Calculated properties

crystal; symmetry; functional; result
Cr4HO6; R3; r2SCAN+U; density 5.16 g/cm³
La2Hf; I4/mmm; r2SCAN+rVV10; V/N 30.5 Å³/atom
Ag2In8As7Te3; P1; r²SCAN; "density 5.70 g/cm³; E_compound − E_competing phases 45 meV atom⁻¹; cohesive energy per atom 2.91 eV per atom; density of states at the Fermi level 0.01 per eV per atom"
Mg8Zn3O11; R-3m; HSE; "calculated minimum vertical gap between the valence and conduction bands 5.11 eV; density 4.54 g/cm³; E_compound − E_competing phases 35 meV atom⁻¹"
RhPd3In3Ga; P4/nmm; r²SCAN; magnetization M 0.00 μ_B/atom
Sc6B8NF; P21/m; r²SCAN; E_f -1.27 eV per atom
B7O2N5F2; P2_1/m; DD-r2SCANH; calculated E_gap 7.73 eV
ZnAlON; Pmn2_1; r²SCAN; E_f -1.65 eV per atom